We ran HSE06 on Y$_{8}$(CN$_{2}$)$_{3}$N$_{6}$ (P2$_{1}$/m) and found that its average volume per atom is 14.8 Å³ per atom.